Computed values

| Formula | Case | Method | Remark | Result |
|---|---|---|---|---|
| dissociation of adsorbed CHC into adsorbed C2 and H on Ru(10$\bar{1}$5) | - | r2SCAN+rVV10//rev-vdW-DF2 | the same calculation in rev-vdW-DF2 missed its lab check | forward activation barrier from the adsorbed reactant 0.70 eV |
| *SiH$_{4}$ → *SiH$_{3}$ + *H on Mo(110) predosed with silicon to 10.7 atoms nm⁻² | 1.12 nm² of surface per periodic cell | RPBE//rev-vdW-DF2 | the reactant is unbound in this method, so this means little | forward activation barrier from the adsorbed reactant 0.29 eV |
| reaction Rh(acac)(cod)* → Rh(CH3C(O)CHC(CH2)O)(cod)* + H* on Rh(111) | acac: acetylacetonate, cod: 1,5-cyclooctadiene | rev-vdW-DF2 | this method missed its lab check | forward activation barrier from the adsorbed reactant 0.44 eV; apparent activation energy relative to the gas-phase reactant -2.24 eV |
| AlH$_{2}$F(a) → AlHF(a) + H(a) on the Al-terminated (110) face of Al$_{3}$Ta | - | RPBE//rev-vdW-DF2 | the top lies below the separated reactants or products | forward activation barrier from the adsorbed reactant 0.48 eV; apparent activation energy relative to the gas-phase reactant -1.10 eV |
| the reaction SiF2CH3* → CH3* + SiF2* on W(110) | - | RPBE//rev-vdW-DF2 | - | forward activation barrier from the adsorbed reactant 0.80 eV |
| CH$_{3}$CHCH$_{2}$* dissociation to CH$_{3}$CHCH* + H* on the CoSi$_{2}$(110) surface exposing both Co and Si | - | optB88-vdW//rev-vdW-DF2 | the same calculation in rev-vdW-DF2 missed its lab check; the barrier may be too low, as DFT didn't follow the whole path | forward activation barrier from the adsorbed reactant 1.06 eV; apparent activation energy relative to the gas-phase reactant -0.39 eV |
| surface reaction CHCC(O)CCHCHC_ads → CCHCHCC(C)O_ads + CH_ads over Ir(111) | - | RPBE//rev-vdW-DF2 | - | forward activation barrier from the adsorbed reactant 1.30 eV |
| SiClF$_{3}$* → SiF$_{3}$* + Cl* on the Si-terminated tetragonal MoSi$_{2}$(112) surface | - | RPBE//rev-vdW-DF2 | the reactant is unbound in this method, so this means little | forward activation barrier from the adsorbed reactant 0.79 eV |
| surface reaction Si(CH$_{3}$)$_{2}$(CHCH$_{2}$)_ads → Si(CH$_{3}$)$_{2}$_ads + CH$_{2}$CH_ads over Cu(111) | - | rev-vdW-DF2 | this method missed its lab check | forward activation barrier from the adsorbed reactant 0.93 eV |
| reaction chd* → cyclo[CH2CHCHCHCHCH]* + H* on Al-terminated RuAl(100) | chd: 1,3-cyclohexadiene | rev-vdW-DF2 | this method missed its lab check; the program warned about an electronic state | forward activation barrier from the adsorbed reactant 1.09 eV; apparent activation energy relative to the gas-phase reactant -0.66 eV |
| dissociation of adsorbed TiBr$_{3}$ into adsorbed TiBr$_{2}$ and Br on Si/Ti-terminated C54 TiSi$_{2}$(131) (a < b < c setting) | - | rev-vdW-DF2 | this method missed its lab check | forward activation barrier from the adsorbed reactant 0.49 eV |